compound  symmetry  case  functional  remark  substitution energy E_sub [eV]
GaAl7P8  P-42m  Hg substituting for Al (site 2 of 4), 1 in 14  PBEsol+D3(BJ)  doubtful: it includes the strain energy of another functional's geometry  2.23
TaMo6  R-3  Zr substituting for Ta, 1 in 5  DFT (PBEsol)  -  0.44